GaAlSe₃ [Cmc2₁, no. 36], under uniaxial strain of +2% in the [001] direction
functional: GLLB-SC
remark: doubtful
hole mass (harmonic mean over directions): 0.815 m_e

C₁₀H₁₂N₂S₄ [P1̄, no. 2]
functional: DFT (LDA)
calculated band gap: 2.66 eV